Computed values

Calculations on a Si–W defect pair (Si_Hf–W_Hf) in monoclinic HfO₂ (charge -1, spin 1/2, about C1 symmetry, nucleus: O with 1 W at 2.06 Å and 2 Hf at 2.09 to 2.14 Å, 2.06 Å from the atom with the most spin) with PBEsol on HSE06 geometries (remark: may be spin-contaminated) yield an isotropic ¹⁷O hyperfine coupling a of 49.2 MHz, an axial ¹⁷O hyperfine coupling b (A∥ = a + 2b) of 5.91 MHz, a quadrupole coupling eQVzz/h of ¹⁷O of -1.94 MHz and a net spin on the atom (in its Voronoi cell) of 0.022 electrons. With transition-state theory on RPBE with PBEsol's prefactor, we obtain for a single Ru atom adsorbed at an A-type, square-microfaceted step of Pd(111) (remark: the same calculation in r2SCAN+rVV10 missed its lab check on barriers; the adatom is metastable, as it's lower once it enters or rearranges the surface; the slab's magnetism may be an artefact) a rate per path of hopping along the step's foot (25 °C) of 1100 s⁻¹, a rate per path of hopping along the step's foot (100 °C) of 93000 s⁻¹, a rate per path of hopping along the step's foot (250 °C) of 1.5e+07 s⁻¹ and a rate per path of hopping along the step's foot (400 °C) of 2.4e+08 s⁻¹. Calculations on layered hexagonal (held flat) AlN with Mg on 8.33% of the cation sites and Ti on 8.33% of the cation sites (clamped to the wurtzite phase's (0001) plane at -2% biaxial strain, one quasi-random Al40Mg4Ti4N48 cell) with r²SCAN+rVV10 yield a mean Bader charge of Al of 2.52 e, a mean Bader charge of Mg of 1.69 e, a mean Bader charge of Ti of 2.04 e and a mean Bader charge of N of -2.42 e. Calculations on CH₃CHI on acac-precovered Rh(111) (1.9 acac/nm²) (1.57 nm² cell, acac: acetylacetonate) with optB88-vdW//rev-vdW-DF2 (remark: the same calculation in rev-vdW-DF2 missed its lab check on clean surfaces) yield a formation energy (against CH4(g), HI(g) and H2(g)) of 0.46 eV. With r2SCAN, we obtain for an O atom (bonded to 2 Ga and 1 Zn; 2.76 Å from the defect) at an O vacancy with one H 2.8 Å away (charge -1; as H on metal; the missing O was bonded to 2 Ga and 1 Zn; the metals nearest to the vacant site are Ga at 1.5 Å, Zn at 1.9 Å, Ga at 2.1 Å, Zn at 3.3 Å and Ga at 3.4 Å) in amorphous Ga-Zn-O with Ga:Zn = 1:1 (remark: not checked against measurements; a learned potential made the glass; metals trap two of the electrons; without the cell's charged background, about 0.2 eV higher per unit of positive charge; with the core hole its sign may differ) an initial-state O 1s binding-energy shift (relative to its element's mean in the defect-free film) of 0.09 eV and an initial-state O 1s binding-energy shift (relative to the same atom without the defect) of -0.06 eV. Calculations on a F–H defect pair (F_N–Hᵢ) in α-GaN (spin magnetic moments of 0 and 1 μB in charge states +3 and +2, respectively) with r2SCAN (remark: one charge is never the lowest (negative U); the pair isn't bound at some charges; one vibration describes it poorly; such values missed their lab check) yield a Huang Rhys factor (charge +3, from the geometry of charge +2) of 37, an effective phonon energy (charge +3, along the +3/+2 configuration coordinate) of 29 meV, an effective phonon energy (charge +2, along the +3/+2 configuration coordinate) of 26 meV and an emission width at 0 K (hole capture at charge +2) of 0.47 eV. Calculations on (001) cleavage of tetragonal SiO₂ (space group P4₂/mnm) (rutile-type, interlayer spacing 1.33 Å at the cleavage plane, Si and O in the top layer of each surface) with r2SCAN yield a rigid separation energy (at a rigid opening of 1.4 Å) of 7.851 J/m², a rigid separation energy (at a rigid opening of 1.9 Å) of 8.852 J/m², a rigid separation energy (at a rigid opening of 2.6 Å) of 9.378 J/m², a rigid separation energy (at a rigid opening of 3.6 Å) of 9.573 J/m² and a rigid separation energy (rigidly separated, far apart) of 9.620 J/m². With transition-state theory with Eckart tunneling on ωB97M-V//ωB97X-D3(BJ), we obtain for vapor-phase GeH₂ insertion into a bond of B(CH₃)₃ producing CH₃B(CH₃)GeH₂CH₃ (remark: this method missed its lab check on rates; overstated, as the saddle lies below the reactants; may be far slower at low pressure) a log10 of the rate constant in cm³ molecule⁻¹ s⁻¹ (100 °C, high-pressure limit) of -9.6, a log10 of the rate constant in cm³ molecule⁻¹ s⁻¹ (200 °C, high-pressure limit) of -10.3, a log10 of the rate constant in cm³ molecule⁻¹ s⁻¹ (300 °C, high-pressure limit) of -10.9 and a log10 of the rate constant in cm³ molecule⁻¹ s⁻¹ (400 °C, high-pressure limit) of -11.3.